DFT results

Hf$_4$N$_2$AsTe in #187, in the Hf$_4$C$_2$AsTe lattice by DFT-r2SCAN => near-Fermi-level density of states (DOS, window half-width ≈ 0.2 eV) 0.402 states/eV per atom
FeSb$_2$ in #140, in the FeBi$_2$ lattice by DFT (LDA) => near-Fermi-level density of states (DOS, window half-width ≈ 0.2 eV) 0.879 states/eV per atom, DOS spin polarization near E$_F$ -55.51 %, max. atomic spin moment m$_s$ 2.705 Bohr magnetons
Mn$_2$CoGa in #216, (001)-plane biaxial strain: +3.6%, cell clamped out of plane by DFT-r2SCAN => near-Fermi-level density of states (DOS, window half-width ≈ 0.2 eV) 0.625 states/eV per atom, avg. Fermi velocity v$_F$ 3.409 10⁵ m/s, DOS spin polarization near E$_F$ -29.81 %, max. atomic spin moment m$_s$ 3.760 Bohr magnetons, energy difference ΔE with respect to the unstrained lattice 30.62 meV per atom, ⟨σ$_∥$⟩ (tension positive) 9.122 GPa
Hf$_2$TiRh in #123 by DFT (LDA) => near-Fermi-level density of states (DOS, window half-width ≈ 0.2 eV) 1.217 states/eV per atom
FePt2Ni in P4/mmm, -0.75% uniaxial strain along [001] by HSEsol => near-Fermi-level density of states (DOS, window half-width ≈ 0.2 eV) 0.287 states/eV per atom, DOS spin polarization near E$_F$ -43.90 %, max. atomic spin moment m$_s$ 3.731 Bohr magnetons, energy difference ΔE with respect to the unstrained lattice 0.566 meV per atom, σ$_{uniaxial}$ (tensile > 0) -1.605 GPa
NbNiB in #189 by DFT (LDA) (remark: doubtful: the average over energy may be far from the value at the Fermi level itself, and can even change the other way) => near-Fermi-level density of states (DOS, window half-width ≈ 0.2 eV) 0.458 states/eV per atom
TiTa$_2$Cr in #123 by PBEsol+SOC => near-Fermi-level density of states (DOS, window half-width ≈ 0.2 eV) 1.504 states/eV per atom
Mg$_3$Sc$_4$Ir in #123 by DFT-r2SCAN (remark: doubtful: the average over energy may be far from the value at the Fermi level itself, and can even change the other way) => near-Fermi-level density of states (DOS, window half-width ≈ 0.2 eV) 0.720 states/eV per atom
Cu3Au-type ZrIr$_3$ by DFT-PBEsol => near-Fermi-level density of states (DOS, window half-width ≈ 0.2 eV) 0.687 states/eV per atom, avg. Fermi velocity v$_F$ 5.195 10⁵ m/s
VCu in #65 by DFT-PBEsol => near-Fermi-level density of states (DOS, window half-width ≈ 0.2 eV) 1.098 states/eV per atom, avg. Fermi velocity v$_F$ 2.700 10⁵ m/s
Bi$_2$O$_2$Te in #139, ε_[001] = +2%, uniaxial by DFT-PBEsol => near-Fermi-level density of states (DOS, window half-width ≈ 0.2 eV) 0.068 states/eV per atom, energy difference ΔE with respect to the unstrained lattice 1.960 meV per atom, σ$_{uniaxial}$ (tensile > 0) 1.575 GPa
Sn3TeS3Se2 in P3m1 by vdW-DF2 => near-Fermi-level density of states (DOS, window half-width ≈ 0.2 eV) 0.241 states/eV per atom
AuPd$_2$ in #71, in the AuAg$_2$ lattice by DFT-r2SCAN => near-Fermi-level density of states (DOS, window half-width ≈ 0.2 eV) 1.557 states/eV per atom, avg. Fermi velocity v$_F$ 2.440 10⁵ m/s
VMoSi2 in Pmm2 by DFT-PBEsol => near-Fermi-level density of states (DOS, window half-width ≈ 0.2 eV) 0.670 states/eV per atom, avg. Fermi velocity v$_F$ 3.758 10⁵ m/s, arithmetic mean of the Voigt and Reuss shear moduli 56.18 GPa, polycrystalline Young's modulus (Hill) 153.8 GPa, Drude ħω_p (rms average over x, y and z) 4.927 eV, ⟨ρλ⟩ (orientational average) 9.470 10⁻¹⁶ Ω m²
Co$_2$PdPt$_5$ in #139 by DFT-r2SCAN => near-Fermi-level density of states (DOS, window half-width ≈ 0.2 eV) 0.774 states/eV per atom, DOS spin polarization near E$_F$ -19.48 %, max. atomic spin moment m$_s$ 2.278 Bohr magnetons
Ni2Ag2SnSb in P4mm, on the lattice of Ag2Au2SnSb by r²SCAN+rVV10 => near-Fermi-level density of states (DOS, window half-width ≈ 0.2 eV) 0.578 states/eV per atom
Y$_2$C in #164 by DFT-r2SCAN => near-Fermi-level density of states (DOS, window half-width ≈ 0.2 eV) 0.861 states/eV per atom, avg. Fermi velocity v$_F$ 2.320 10⁵ m/s, Drude ħω_p (rms average over x, y and z) 2.588 eV, unscreened plasma energy in the basal plane 2.835 eV, ω$_p$ ∥ c 2.006 eV, ⟨ρλ⟩ (orientational average) 19.31 10⁻¹⁶ Ω m²
TiRuCoGa in #216, at p = 2 GPa by DFT (LDA) => near-Fermi-level density of states (DOS, window half-width ≈ 0.2 eV) 0.131 states/eV per atom
YSbSe in I4/mmm by DFT-PBEsol => near-Fermi-level density of states (DOS, window half-width ≈ 0.2 eV) 0.075 states/eV per atom, arithmetic mean of the Voigt and Reuss shear moduli 41.27 GPa, polycrystalline Young's modulus (Hill) 104.7 GPa, second-order elastic constant C$_{11}$ 140.3 GPa, second-order elastic constant C$_{12}$ 75.15 GPa, second-order elastic constant C$_{13}$ 27.13 GPa
Sb$_3$AlAs$_4$ in #156, in the In$_3$AlAs$_4$ lattice by DFT-HSE06 => near-Fermi-level density of states (DOS, window half-width ≈ 0.2 eV) 0.297 states/eV per atom
AuPd$_4$In in #156, in the AuAg$_4$In lattice by AM05 (remark: doubtful) => near-Fermi-level density of states (DOS, window half-width ≈ 0.2 eV) 1.144 states/eV per atom
Ti4Si3Ge in C2/m by optB86b-vdW => near-Fermi-level density of states (DOS, window half-width ≈ 0.2 eV) 0.583 states/eV per atom
Ta$_3$ZrW$_2$ in #123, +3% uniaxial deformation along [001], cell otherwise fixed by r²SCAN+SOC => near-Fermi-level density of states (DOS, window half-width ≈ 0.2 eV) 0.924 states/eV per atom, energy difference ΔE with respect to the unstrained lattice 12.57 meV per atom, σ$_{uniaxial}$ (tensile > 0) 7.343 GPa
CsCl-type RhAl, (111)-plane biaxial strain: +2%, cell clamped out of plane by DFT-HSE06 => near-Fermi-level density of states (DOS, window half-width ≈ 0.2 eV) 0.185 states/eV per atom, avg. Fermi velocity v$_F$ 7.610 10⁵ m/s, energy difference ΔE with respect to the unstrained lattice 15.84 meV per atom, ⟨σ$_∥$⟩ (tension positive) 9.254 GPa